Computed values

With r2SCAN molecular dynamics, we obtain for the recoil ejection of Cl from the surface of AlN(0001), with NH2 on three in four of the top Al atoms and NH3 on the rest, then modified (NH2 replaced by Cl: 1.0 per nm²) (Cl coordinated to 1 Al of the surface and sitting 0.22 Å below the top atom, one run after a 6.736 eV kick straight out along the normal, lateral cell area 1.00 nm², 0 K) a Cl restoring force (t = 68.78 fs) of 0.64 eV/Å.